Computed values

At the RPBE on rescaled r2SCAN geometries level, hydrogen trapped by the silicon vacancy in nickel disilicide (#225) (remark: not checked against measurements) shows a log10 of the vacancies per host atom needed to trap half of the H (100 °C) of -16.4, a log10 of the vacancies per host atom needed to trap half of the H (400 °C) of -9.1 and a log10 of the vacancies per host atom needed to trap half of the H (800 °C) of -5.7.